Computed values

Ir(111), with a quarter layer of O in fcc hollows (2×2), surface Ir atom (bonded to O and 9 Ir, and to Cl of the adsorbate; 1.1 Å below the adsorbate-free surface's top heavy atom) beside intact adsorbed MoOCl4, coverage 0.98 per nm² | PBEsol ΔSCF on r2SCAN+rVV10 geometries (remark: its lab check passed, but had no case like this; at best metastable, as a reacted form is lower) | Ir 4f7/2 binding energy (referenced to the Fermi level, calibrated to one measured line): 60.94 eV | Ir 4f7/2 binding energy shift relative to the substrate peak: 0.13 eV